crystal	space group	functional	result
C₈H₁₁NO₃S₂	P-1	r2SCAN+rVV10	elastic constant (C11) 27.1 GPa; elastic constant (C12) 4.6 GPa; elastic constant (C13) 4.4 GPa; elastic constant (C22) 17.5 GPa; elastic constant (C23) 9.1 GPa; elastic constant (C33) 23.2 GPa
Cr₄SnSe₈ (chromium tin selenide)	R-3m	r²SCAN	mean Bader charge (Cr) 1.23 e; mean Bader charge (Sn) 1.24 e; mean Bader charge (Se) -0.77 e
Mn-Pd-Al compound MnPd₅Al	P4/mmm	r²SCAN	electrons per atom (filled shells, Mn 3d) 5.4; band centre from the Fermi level (filled shells, Mn 3d) -2.96 eV; electrons per atom (filled shells, Pd 4d) 9.4; band centre from the Fermi level (filled shells, Pd 4d) -2.61 eV; electrons per atom (filled shells, Al 3p) 1.9; band centre from the Fermi level (filled shells, Al 3p) -3.32 eV
CsTl2ZnCl5	I4/mcm	r2SCAN+rVV10	distance to the next valence band 0.00 eV